Computed values

Task: estimate the r²SCAN result for V<sub>2</sub>O<sub>4</sub>F (C2/c).
Answer: largest atomic magnetic moment 0.62 μ_B, magnetic polarization J 0.16 T and ferromagnetic stabilization energy relative to the lowest competing magnetic order 5.1 meV per magnetic atom

Q: What does r²SCAN give for CoICl (Pna2<sub>1</sub>)?
A: The largest atomic magnetic moment is 2.40 μ_B, the magnetic polarization J is 0.00 T and the ferromagnetic stabilization energy relative to the lowest competing magnetic order is -41 meV per magnetic atom.